Computed values

We ran DD-r²SCAN + one-dimensional multiphonon theory with HSE06 coupling on a P-on-Al substitution in AlN (overall spin moment 0 μB when the defect charge is 0, 1 μB when it is -1) (remark: one charge is never the lowest (negative U); the carrier changes its orbital on the way; from an extrapolated curve; such values missed their lab check badly, and real capture can be far faster) and found that its direct non-radiative multiphonon capture cross-section for electrons at room temperature, defect initially in charge state 0 is 3e-15 cm².
When a Zn atom (bonded to 4 O; 2.56 Å from the defect) at interstitial H (charge -1; as a hydroxyl; nearest metals Zn at 2.3 Å, Zn at 2.4 Å, Zn at 2.6 Å, Ga at 2.6 Å and Zn at 2.6 Å) in amorphous ternary oxide containing gallium and zinc in a mole ratio of 1 to 5 is calculated with LAK on r²SCAN geometries (remark: such values missed their lab check; a learned potential made the glass; metals trap two of the electrons, and in HSE06 such forms are almost never as stable as charge +1; includes a lasting rearrangement of the glass), the ⁶⁷Zn C_Q is 21.6 MHz.
When a surface O atom (bonded to 2 H and 2 La; donating an H bond to O; 0.2 Å above the adsorbate-free surface's top heavy atom) beside reacted B2H6 (rearranged) on hydroxylated hexagonal La2O3(0001), with 10.0 OH per nm² (coverage 0.83 per nm²) is calculated with r²SCAN ΔSCF on r²SCAN+rVV10 geometries (remark: its lab check passed, but had no case like this; one of several forms of this termination; the surface is metastable, as it has a lower form; other products may be lower; a little less sure, as it converged slowly), the O 1s core-level binding energy (CLBE, from the surface's pre-adsorption vacuum level, aligned to one measured peak) is 536.39 eV.
When a Si atom (bonded to 1 H at 1.48 Å, 2 Si at 2.32 to 2.33 Å and 1 Ge at 2.38 Å; bonded to the added H; 1.6 Å into the Si0.75Ge0.25 from the Si0.75Ge0.25/SiO2 interface at the channel's upper face) at a Si vacancy with added 3 H (charge 0; spin moment 1 μB; 2.9 Å into the Si0.75Ge0.25 from the Si0.75Ge0.25/SiO2 interface at the channel's upper face) in a stack of HfO2/SiO2 gate stack on Si0.75Ge0.25(001) biaxially strained to Si is calculated with PBEsol ΔSCF on HSE06 geometries (remark: atoms' shifts narrowly missed their lab check; one small model of the interface; the alloy is an ordered stand-in; the mean of any spin-split line; the frozen core made Si's shifts 12% too large in test molecules), the Si 2p chemical shift relative to the same atom in the absence of the defect is -0.07 eV.
We ran ωB97X-D3(BJ) on gaseous LaEt2(OH) (name: diethyl(hydroxo)lanthanum) and found that its zero-point energy correction is 3.723 eV.
When Ruddlesden-Popper Sr4Ti3O10 with 2 Sn for Ti in 2 formula units (lowest arrangement found, stress-free, space group P21/c, the ideal Ruddlesden-Popper cell's axes a ≤ b) is calculated with DFT (PBEsol) (remark: the same calculation in r2SCAN+rVV10 missed its lab check; the Ruddlesden-Popper cell can't hold tilts that may lower it; functionals give different space groups), the frequency of the a-polarised soft phonon is 74 cm⁻¹, the soft-mode frequency (E ∥ b) is 74 cm⁻¹, the frequency of the c-polarised soft phonon is 180 cm⁻¹, the a-axis soft-mode contribution normalized to the a-axis ionic dielectric constant is 0.14, the soft-mode dielectric strength normalised to the sum over all polar phonons (E ∥ b) is 0.14 and the relative weight of the soft mode in the phonon part of the permittivity (E ∥ c) is 0.12.
We ran r²SCAN+rVV10 on a C atom (in C16H41HfN4; bonded to 2 H, N and C; one of 8 alike) of reacted Hf(NEt2)4 (turned into C16H41HfN4 (with H from the slab, on O)) on hydroxylated monoclinic ZrO2(-111), with 4.5 bridging OH per nm² (coverage 0.56 per nm²) (remark: other products may be lower) and found that its shortest C-H bond distance is 1.09 Å, its maximum bond distance r_max(C–H) is 1.10 Å, its bond length d(C-N) is 1.47 Å, its C–C bond length is 1.53 Å and its height above the topmost non-hydrogen atom of the adsorbate-free surface is 4.7 Å.
We ran RPBE on rescaled r²SCAN geometries on O trapped at a vacancy of Ti in RuTi (Pm-3m) (O next to 1 Ru and 4 Ti, one Ru atom moved from its own site to a site of Ti, including the vacancy's formation, O taken from H2O with release of H2, removed Ti referred to the pure element) (remark: not checked against measurements) and found that its solution energy E_sol excluding zero-point energy is 3.53 eV and its solution energy including r2SCAN zero-point energy is 3.32 eV.
When an Ir-on-In substitution in ordered In0.25Al0.75P (P-43m) (alloy with an ordered atomic arrangement) is calculated with hybrid DFT (HSE06), the highest stable charge state is 2 e.
When the insertion RhH(CO)4(g) + SiCl2(g) → Rh(SiHCl2)(CO)4(g) is calculated with ωB97M-V//ωB97X-D3(BJ) (remark: this method missed its lab check on activation energies), the ΔH‡ (298 K, singlet path, vs. separated reactants) is 68.4 kJ/mol.
We ran RPBE//rev-vdW-DF2 on the reaction Rh(C2H4)2(Cp)* + O* → Rh(C2H4)2* + cyclo[CH(O)CHCHCHCH]* on Rh(111) precovered with 10.2 O per nm² (lateral cell area: 1.57 nm²) (remark: includes a transfer of charge that depends on the cell, and is probably overstated; only an estimate, as no saddle converged) and found that its transition-state energy relative to the separately adsorbed reactants is 1.66 eV.
We ran PBE0-D3(BJ)/SMD//B3LYP-D4 with no outer waters and a literature proton hydration energy on the formation of [Bi(SO4)(H2O)6]⁺(aq) from [Bi(HSO4)(H2O)7]²⁺(aq) with release of H⁺ and H2O into solution (ligand, in any protonation state: sulfate) (remark: the same calculation in ωB97M-V/SMD missed its lab check; the method's mean absolute error on like measurements is 4.1 log units) and found that its dissociation constant (pKa, 25 °C) is -5.0.
When the Mn_Ru + O_i defect complex in Ru (P63/mmc) (96-atom host supercell) is calculated with RPBE on rescaled r²SCAN geometries (remark: not checked against measurements; the functionals find different magnetic states), the binding energy of the lowest-energy configuration found (positive = attractive) is 0.934 eV.
We ran DFT (r2SCAN) on a pair made of substitutional O and substitutional Be in cubic diamond (C) (overall spin moment 0 μB when the defect charge is 0, 1 μB when it is -1) (remark: such values missed their lab check) and found that its FWHM at 0 K of the luminescence from hole capture by a centre of charge -1 is 0.31 eV.
When the etch step *InCl + Cl2(g) → *InCl-Cl + Cl (on 1 P), where Cl is shared with In (Cl2 splitting its Cl-Cl bond; once the site has reacted with 1 Cl2) on InP (110) surface, no adsorbates (A = 1.47 nm² per surface cell) is calculated with r²SCAN+rVV10 (remark: the saddle covers only a later part of the step), the ZPE correction to E_a, referenced to the start of the path is -0.01 eV and the ΔZPE of the transition state relative to the separated reactants is 0.02 eV.
When one Kr atom in Al2SiO5 (amorphous) (at one cell's bottleneck, in a ring of 4 Al, 2 Si and 6 O atoms, centred 1.93 Å from the nearest atom of the undisturbed glass, closest contact Kr to O 2.62 Å) is calculated with transition-state theory on r²SCAN+rVV10 (remark: not checked against measurements; a learned potential made the glass; bonds of the glass change; one of the path's saddles is unconfirmed, so the barrier may be too low; uncertain by an order of magnitude or more; a real film may be far more permeable), the log10 of that cell's dilute-gas permeability in mol/(m s Pa) at 25 °C is -68.1, the log10 of that cell's dilute-gas permeability in mol/(m s Pa) at 200 °C is -48.2, the log10 of that cell's dilute-gas permeability in mol/(m s Pa) at 400 °C is -38.1 and the log10 of that cell's dilute-gas permeability in mol/(m s Pa) at 900 °C is -27.9.